Computed values

Formula, Space group, System, Functional, Remark, Result
alpha-cristobalite SiO2 (101) surface carrying 4.9 × 10¹⁴ single silanols/cm², -, "band of the Si-O stretch of O bonded to Hf and Si (one mode per cell) at the reacting site after the step O-H* + Hf(MeCp)2Me(OMe) → O-Hf(MeCp)2Me* + MeOH, 1.6 nm² cell", r2SCAN+rVV10, such values missed their lab check in r2SCAN+rVV10; the product may have lower forms, harmonic wavenumber 1033 cm-1; harmonic wavenumber with D in place of H 1034 cm-1
monoclinic ZrO2, P21/c, "Mg on Zr's site next to N on O's site, charge +2, at a 3-fold site of O, C1 symmetry, local vibrational mode: the 2nd highest of 2, an asymmetric O-N-O stretch", HSE06 at r2SCAN's lattice, "its lab check passed, but had no case like this", harmonic wavenumber 1023 cm-1
w-AlN, -, "(Y_Al–N_i) defect complex, charge -1, Cs symmetry, local vibrational mode: the highest of 2", HSE06 at r2SCAN's lattice, -, harmonic wavenumber 1175 cm-1
diamond-cubic Ge, Fd-3m, "(Ga_Ge–F_i) defect complex, at the measured lattice, charge 0, C1 but nearly Cs symmetry, local vibrational mode: the highest of 2, mainly a stretch of Ge-F", DFT-r2SCAN, -, "harmonic wavenumber 554 cm-1; harmonic wavenumber (64-site cell, one k-point) 546 cm-1"
2H-MoS2, P63/mmc, "Cl on S's site next to N on S's site, 2H polytype, at the measured lattice, charge -1, Cs symmetry, local vibrational mode: the 3rd highest of 4", DFT-HSE06, -, harmonic wavenumber 552 cm-1
zinc-blende ZnSe, F-43m, "(Al_Zn–H_i) defect complex, charge 0, C3v symmetry, local vibrational mode: the highest of 3, mainly a stretch of Al-H", RPBE at r2SCAN's lattice, -, "harmonic wavenumber (64-site cell, one k-point) 1674 cm-1"
amorphous InGaZnO4 with 6.9 OH per nm², -, "loss peak (mostly the O-H stretch of hydrogen-bonded OH bonded to two Zn) in the infrared difference spectrum (after less before, reacting groups only, field normal to the surface, 20 cm-1 line width) of the step O-H* + O-AlCl2* → (O)2AlCl* + HCl (earlier: AlCl3 monomer binds at O-H and loses Cl as HCl), 1.2 nm² cell", r2SCAN+rVV10, "such values missed their lab check in r2SCAN+rVV10; one small patch, and a learned potential made the glass; other bonds also changed, which the equation doesn't show; the product may have lower forms", harmonic wavenumber 3659 cm-1
β-Si3N4(0001) with 6.0 NH2 and 6.0 NH per nm², -, "band of the N-H stretch of hydrogen-bonded NH2 bonded to Hf and Si (one mode per cell) at the reacting site after the step N-H* + HfCl4 → N-HfCl3* + HCl, 1.5 nm² cell", r2SCAN+rVV10, such values missed their lab check in r2SCAN+rVV10; the product may have lower forms, harmonic wavenumber 3320 cm-1; harmonic wavenumber with D in place of H 2412 cm-1
Si(110) covered with hydrogen except at the reacting site, -, "band of the Si-H stretch of SiH bonded to three Si (2 modes per cell) beside the reacting site before the step PH3(g) → PH2* + H* (at two bonded surface atoms (bare Si and bare Si)), 1.3 nm² cell", DFT-PBEsol, -, harmonic wavenumber (intensity-weighted mean) 2081 cm-1
clean Al(111) surface, -, "band of the Al-Si stretch of Si bonded to Al and three C (mixed with the motion of the slab's own bonds; one mode per cell) at the reacting site after the step SiMe3(NMe2) → SiMe3* + NMe2*, 1.1 nm² cell", DFT-PBEsol, such values missed their lab check in r2SCAN+rVV10; the product may have lower forms, harmonic wavenumber 316 cm-1
"Si0.5Ge0.5(100)-(2×1), with one H on each dimer atom", -, "band of the umbrella of CH3 bonded to N (3 modes per cell) at the reacting site after the step Si-H* + Hf(NEtMe)4 → Si-Hf(NEtMe)3* + HNEtMe, 1.2 nm² cell", rev-vdW-DF2, one random arrangement of the alloy; the product may have lower forms, harmonic wavenumber (intensity-weighted mean) 1398 cm-1
"OH-covered monoclinic HfO2(-111) (2.3 terminal OH nm⁻², 2.3 bridging OH nm⁻²)", -, "band of the Hf-O stretch of O bonded to three Hf and Mo (mixed with the Hf-O stretch of O bonded to Hf and Mo; Mo-O stretch of O bonded to three Hf and Mo; one mode per cell) at the reacting site before the step O-H* + O-MoO2Cl* → (O)2MoO2* + HCl (earlier: MoO2Cl2 binds at O-H and loses Cl as HCl), 1.3 nm² cell", rev-vdW-DF2, "such values missed their lab check in r2SCAN+rVV10; other bonds also changed, which the equation doesn't show; less sure, as it couples to atoms that were held", harmonic wavenumber 522 cm-1